Task: estimate the rSCAN result for Au at the Cu position in fluorite-type Al$_2$Cu (1 in 8).
Answer: density of states within about 0.4 eV of the Fermi energy 0.263 states/eV per atom

Task: estimate the WC result for the (10-10) surface of WP (tungsten phosphide) (space group P6$_3$mc, no. 186) (10.4 Å film).
Answer: density of states within about 0.4 eV of the Fermi energy 0.519 states/eV per atom